crystal & space group & case & method & remark & result \\
\hline
aqueous association reaction ZnCl(H2O)5⁺ + Cl⁻ = ZnCl2(H2O)2⁰ + 3 H2O & - & - & ωB97M-V/SMD//B3LYP-D4 with 12 explicit outer waters plus a DLPNO-CCSD(T) correction found without them & the same calculation in ωB97M-V/SMD missed its lab check; the method's mean absolute error on like measurements is 2.3 log units & log10 of the complex formation constant at 25 °C 4.5 \\
amorphous In-Zn oxide (In:Zn = 1:5) & - & In atom (bonded to 5 O; 3.78 Å from the defect) at an O vacancy (charge 0; the missing O was bonded to 4 Zn; nearest metals Zn at 1.7 Å, Zn at 1.9 Å, Zn at 2.1 Å, Zn at 2.8 Å and Zn at 2.9 Å) & r2SCAN & such values missed their lab check, which had only other elements; a learned potential made the glass; it may ionize in a larger cell & ¹¹⁵In NMR quadrupolar coupling parameter C_Q -142 MHz; EFG asymmetry parameter η 0.15 \\
the gas-phase reaction Al(C2H5)Cl2 → AlHCl2 + C2H4 & - & - & PBE0-D3(BJ) & - & ν_imag of the transition state (magnitude) 662 1/cm; carbon-hydrogen distance in the activated complex (bond being broken) 1.737 Å; aluminum-carbon distance in the activated complex (bond being broken) 2.094 Å; Al-H bond length in the transition state (forming bond) 1.654 Å \\
one Na atom on suspended single-layer 1H-WSe2 with a vacancy cluster of one W plus its six nearest-neighbour Se atoms & - & adatom at its binding site & r2SCAN+rVV10 & this method missed its lab check & d_⊥ from the sheet mid-plane 1.53 Å \\
amorphous hydrogenated silicon carbonitride (a-SiCN:H) containing 21 at.% hydrogen (Si46N32C26H28 model) & - & reaction Si-H + NH3 → Si-NH2 + H2 of one molecule with one Si-H bond, site-averaged over 3 representative bonds & r2SCAN+rVV10 & this method missed its lab check on reaction energies; the glass is a bond-switching model; this glass's gap and easiest reactions may be those of defects & ΔE_rxn (vs. free molecule + empty glass, by-product removed to the gas phase, negative = favourable) -0.01 eV \\
Mo(110), with half a layer of O in threefold hollows (2×1) & - & surface O atom (bonded to 3 Mo, and to W of the adsorbate; 0.1 Å above the adsorbate-free surface's top heavy atom) beside intact adsorbed WF6, coverage 0.89 per nm² & RPBE ΔSCF on r2SCAN+rVV10 geometries & its lab check passed, but had no case like this & O 1s binding energy (referenced to the Fermi level, calibrated to one measured line) 531.27 eV \\
hexagonal YPd2Al & P63/mmc & r2SCAN-relaxed structure & r2SCAN & - & average carrier speed at the Fermi level 6.36 ×10⁵ m/s \\
amorphous ternary oxide containing indium and gallium in a mole ratio of 1 to 2 & - & O atom (bonded to 3 Ga; 3.81 Å from the defect) (the lower in coupling of 2 such) at an O vacancy holding two H (charge 0; as two H on metals; the missing O was bonded to 4 Ga; nearest metals Ga at 1.6 Å, Ga at 2.1 Å, Ga at 2.3 Å, Ga at 2.3 Å and Ga at 3.2 Å) & HSE06 on r2SCAN geometries & such values missed their lab check; a learned potential made the glass & ¹⁷O quadrupolar coupling constant C_Q 5.58 MHz \\
La,Ti-codoped polar orthorhombic (Pca2_1) ZrO2 with La on 6.25% and Ti on 3.12% of the cation sites and compensating vacancies on 1.56% of the O sites & - & no applied stress, one quasirandom Zr29La2TiO63 supercell, single-domain homogeneous reversal by way of the T phase (P4_2/nmc) & PBEsol & not checked against measurements & activation barrier for ferroelectric switching 21.5 meV per formula unit; ΔE(reversed − initial), same dopant site occupancy 2.8 meV per formula unit; spontaneous polarization P_s (half the switched charge along c) 47.3 μC/cm² \\
tetragonal HfO2 (P42/nmc) & - & in-plane cell vectors of the polar phase's (011) plane scaled by +2% biaxial strain, own orientation of lowest energy & r2SCAN+rVV10 & the tetragonal cell is distorted, and is tetragonal only on average & volume per cation site 33.77 Å³; mean of the two in-plane normal stresses (positive in tension) 3.1 GPa \\
fifth intermediate in the aqueous cleavage of the Si-N bond of Si(NH2)2F-N(SiH3)2 (a cluster model of silicon nitride) by H3PO4 & - & 3 further explicit waters, etchant at 1 mol/L, associative path; at this point: adduct & ωB97M-V/SMD//B3LYP-D4 & - & Si-N WBO (bond to leaving group) 0.44; IAO-derived charge of the silicon center 1.80 e; charge of the departing N atom in the intrinsic atomic orbital basis -1.08 e \\
bare W(110) vs. amorphous Si3N4 (4.3 nm⁻² NH2, 4.3 nm⁻² NH) & - & initial uptake of TaCl5 after the inhibitor (dimethylamino)trimethylsilane (100 Pa; a full layer wherever it stays), under 10 Pa of precursor & transition-state theory on rev-vdW-DF2//r2SCAN+rVV10 (no better than guessing on published processes) & this method missed its lab check on sticking probabilities; first steps on ideal surfaces, not a film's selectivity; one patch of a glass that a learned potential made; the slab has a lower form; this approach missed its lab check on selectivity; uptake on W(110) is rough & log10 of the ratio of the uptake rate on W(110) to that on Si3N4 at 250 °C -2.5; log10 of the ratio of the uptake rate on W(110) to that on Si3N4 at 400 °C -2.9; log10 of the ratio of the uptake rate on W(110) to that on Si3N4 at 550 °C -2.7 \\